Computed values

Sr$_3$CuNb$_2$O$_9$ (C2/m) by DFT-r2SCAN => electron mass 26° off the [101] direction 1.9 mₑ, effective electron mass in the b direction 2.2 mₑ, electron mass 6° off the [10−1] direction 27 mₑ
CaV(CO$_3$)$_2$ (R-3) by r²SCAN+U => electron effective mass in the ab plane 2.2 mₑ, electron m* (∥ c) 3.3 mₑ